First-principles data

BaZn2(AsO4)2 (space group P2_1/c), H interstitial defect, in the growth limit that most favours this defect / r²SCAN with HSE06 band edges / formation energy ΔEf with the Fermi level at the center of the bandgap 0.39 eV